TaP (I4_1md, no. 109), free-standing (001) slab, 0.57 nm thick,, 4-atomic-layer asymmetric slab, ordered N adsorption on the Ta-terminated top side at 9 × 10¹⁴ atoms/cm², 300 K, conduction along the high-conductance in-plane <100> axis
functional: PBEsol on rescaled r²SCAN geometries
remark: not checked against measurements
ballistic conductance per width: 6.43 G₀/nm
ballistic conductance per cross-sectional area: 0.879 ×10¹⁵ S/m²
ratio to the bulk's ballistic conductance per area: 17.3
ratio to the bulk's conductivity (at the same constant relaxation time): 12.4

TaC (Fm-3m), free-standing 0.22 nm thick (100) film, 1 atomic layer, 300 K, current along [001]
functional: PBEsol on rescaled r²SCAN geometries
remark: not checked against measurements
ballistic conductance per width: 2.40 G₀/nm
ballistic conductance per cross-sectional area: 0.837 ×10¹⁵ S/m²
ratio to the bulk's ballistic conductance per area: 0.880
ratio to the bulk's conductivity (at the same constant relaxation time): 0.384
share of the ballistic conductance in the majority spin channel: 76 %

WC (P-6m2), free-standing 3.03 nm thick (10-10) film, 24 atomic layers, unlike faces with the top one C-terminated, 300 K, current along [1-210]
functional: RPBE on rescaled r²SCAN geometries
remark: not checked against measurements; functionals differ widely on its moments
ballistic conductance per width (Fermi level shifted by -0.2 eV): 21.4 G₀/nm
ballistic conductance per width (Fermi level shifted by -0.1 eV): 19.4 G₀/nm
ballistic conductance per width (Fermi level shifted by +0.1 eV): 15.3 G₀/nm
ballistic conductance per width (Fermi level shifted by +0.2 eV): 13.2 G₀/nm

AuAl2 (Fm-3m, no. 225), free-standing (111) slab, 1.73 nm thick,, atomic layers: 15, termination: Al on Au (both faces), unrelaxed first interlayer spacing: 0.87 Å, temperature: 300 K, current direction: [1-21]
functional: PBEsol + non-self-consistent spin-orbit coupling on rescaled r²SCAN geometries
remark: not checked against measurements
ballistic conductance per width (Fermi level shifted by -0.2 eV): 12.7 G₀/nm
ballistic conductance per width (Fermi level shifted by -0.1 eV): 13.1 G₀/nm
ballistic conductance per width (Fermi level shifted by +0.1 eV): 11.8 G₀/nm
ballistic conductance per width (Fermi level shifted by +0.2 eV): 11.7 G₀/nm

Ru (P6_3/mmc, no. 194), free-standing (11-20) slab, 0.68 nm thick,, slab of 5 atomic layers, ordered O adlayer (5 atoms/nm²) on the top surface, 300 K, transport along [1-100]
functional: RPBE on rescaled r²SCAN geometries
remark: not checked against measurements; functionals differ widely on its moments
ballistic conductance per width (Fermi level shifted by -0.2 eV): 5.07 G₀/nm
ballistic conductance per width (Fermi level shifted by -0.1 eV): 4.97 G₀/nm
ballistic conductance per width (Fermi level shifted by +0.1 eV): 4.81 G₀/nm
ballistic conductance per width (Fermi level shifted by +0.2 eV): 5.20 G₀/nm

Ta (Im-3m, no. 229), free-standing (111) slab, 2.96 nm thick,, at 300 K, for charge transport in the [10-1] direction in a slab of 31 atomic planes
functional: RPBE on rescaled r²SCAN geometries
remark: not checked against measurements; functionals differ widely on its moments
ballistic conductance per width (Fermi level shifted by -0.2 eV): 35.0 G₀/nm
ballistic conductance per width (Fermi level shifted by -0.1 eV): 31.5 G₀/nm
ballistic conductance per width (Fermi level shifted by +0.1 eV): 29.1 G₀/nm
ballistic conductance per width (Fermi level shifted by +0.2 eV): 26.3 G₀/nm

Co (P6_3/mmc, no. 194), free-standing (10-10) slab, 2.98 nm thick,, 28-atomic-layer slab, Co termination on both sides, each cut 0.71 Å above the adjacent layer, 300 K, current ∥ [0001]
functional: RPBE on rescaled PBEsol geometries
remark: not checked against measurements; a lower magnetic state may have been missed
ballistic conductance per width (Fermi level shifted by -0.2 eV): 39.3 G₀/nm
ballistic conductance per width (Fermi level shifted by -0.1 eV): 39.8 G₀/nm
ballistic conductance per width (Fermi level shifted by +0.1 eV): 43.1 G₀/nm
ballistic conductance per width (Fermi level shifted by +0.2 eV): 44.5 G₀/nm

Ni2Al3 (P-3m1, no. 164), free-standing (11-20) slab, 1 nm thick,, at 300 K, for charge transport in the [1-100] direction in a slab of 5 atomic planes
functional: PBEsol on rescaled r²SCAN geometries
remark: not checked against measurements
ballistic conductance per width: 7.74 G₀/nm
ballistic conductance per cross-sectional area: 0.600 ×10¹⁵ S/m²
ratio to the bulk's ballistic conductance per area: 0.991
ratio to the bulk's conductivity (at the same constant relaxation time): 0.615

Pd2Si (P-62m, no. 189), free-standing (0001) slab, 1.25 nm thick,, 7-atomic-layer slab, Pd/Si-terminated on both sides with an as-cut spacing of 1.75 Å to the next Pd/Si layer, transport along [11-20] at 300 K
functional: DFT (r2SCAN)
remark: not checked against measurements
ballistic conductance per width (Fermi level shifted by -0.2 eV): 4.67 G₀/nm
ballistic conductance per width (Fermi level shifted by -0.1 eV): 4.22 G₀/nm
ballistic conductance per width (Fermi level shifted by +0.1 eV): 4.38 G₀/nm
ballistic conductance per width (Fermi level shifted by +0.2 eV): 5.02 G₀/nm

Pd2Al3 (P-3m1), free-standing 0.42 nm thick (11-20) film, 2 atomic layers, 300 K, current along [0001]
functional: DFT (r2SCAN)
remark: not checked against measurements
ballistic conductance per width: 5.41 G₀/nm
ballistic conductance per cross-sectional area: 0.993 ×10¹⁵ S/m²
ratio to the bulk's ballistic conductance per area: 2.29
ratio to the bulk's conductivity (at the same constant relaxation time): 1.47

TaAs (I4_1md, no. 109), free-standing (001) slab, 0.59 nm thick,, 4-atomic-layer asymmetric slab, ordered F adsorption on the Ta-terminated top side at 8.4 × 10¹⁴ atoms/cm², 300 K, conduction along the high-conductance in-plane <100> axis
functional: PBEsol on rescaled r²SCAN geometries
remark: not checked against measurements
ballistic conductance per width (Fermi level shifted by -0.2 eV): 3.78 G₀/nm
ballistic conductance per width (Fermi level shifted by -0.1 eV): 4.16 G₀/nm
ballistic conductance per width (Fermi level shifted by +0.1 eV): 4.81 G₀/nm
ballistic conductance per width (Fermi level shifted by +0.2 eV): 4.39 G₀/nm

Ru2Al3 (I4/mmm, no. 139), free-standing (110) slab, 0.22 nm thick,, 1 monolayer, 300 K, transport along [1-1-1]
functional: DFT (r2SCAN)
remark: not checked against measurements; magnetic here, unlike the bulk, perhaps spuriously
ballistic conductance per width: 2.51 G₀/nm
ballistic conductance per cross-sectional area: 0.895 ×10¹⁵ S/m²
ratio to the bulk's ballistic conductance per area: 2.74
ratio to the bulk's conductivity (at the same constant relaxation time): 2.84
share of the ballistic conductance in the better-conducting spin channel: 50 %

NbAs (I41md), free-standing 2.95 nm thick (001) film, 20 atomic layers, unlike faces with the top one Nb-terminated, 300 K, current along the more conductive in-plane <100> axis
functional: PBEsol on rescaled r²SCAN geometries
remark: not checked against measurements
ballistic conductance per width (Fermi level shifted by -0.2 eV): 13.2 G₀/nm
ballistic conductance per width (Fermi level shifted by -0.1 eV): 11.3 G₀/nm
ballistic conductance per width (Fermi level shifted by +0.1 eV): 6.75 G₀/nm
ballistic conductance per width (Fermi level shifted by +0.2 eV): 6.78 G₀/nm

Pt2Al3 (P-3m1), free-standing 0.21 nm thick (01-12) film, 3 atomic layers, 300 K, current along [01-1-1]
functional: PBEsol on rescaled r²SCAN geometries
remark: not checked against measurements
ballistic conductance per width (Fermi level shifted by -0.2 eV): 0.494 G₀/nm
ballistic conductance per width (Fermi level shifted by -0.1 eV): 0.585 G₀/nm
ballistic conductance per width (Fermi level shifted by +0.1 eV): 1.03 G₀/nm
ballistic conductance per width (Fermi level shifted by +0.2 eV): 1.41 G₀/nm

ScAl (Pm-3m, no. 221), free-standing (111) slab, 1.85 nm thick,, 19 atomic planes, both outermost planes Al, [10-1] transport at 300 K
functional: RPBE on rescaled r²SCAN geometries
remark: not checked against measurements
ballistic conductance per width: 5.85 G₀/nm
ballistic conductance per cross-sectional area: 0.242 ×10¹⁵ S/m²
ratio to the bulk's ballistic conductance per area: 0.625
ratio to the bulk's conductivity (at the same constant relaxation time): 0.322

CuAl2 (I4/mcm, no. 140), free-standing (110) slab, 3.11 nm thick,, 29 atomic planes, both surfaces truncated at the Al plane 1.35 Å above the next Al plane, ordered array of 4.9 F adatoms per nm² on the upper surface, current in the [001] direction at 300 K
functional: PBEsol on rescaled r²SCAN geometries
remark: not checked against measurements
ballistic conductance per width: 27.8 G₀/nm
ballistic conductance per cross-sectional area: 0.691 ×10¹⁵ S/m²
ratio to the bulk's ballistic conductance per area: 0.605
ratio to the bulk's conductivity (at the same constant relaxation time): 0.455
ratio to the clean film's ballistic conductance (along the same crystal direction): 0.764